Simulation summary

Calculations on CsRbKScH6 in F-43m with DFT (PBE) (remark: doubtful: the cell and its end members may not have kept one structure) yield a ΔH<sub>mix</sub> relative to Rb<sub>2</sub>KScH<sub>6</sub> (Fm-3m) and Cs<sub>2</sub>KScH<sub>6</sub> (Fm-3m) of 1.017 meV per atom.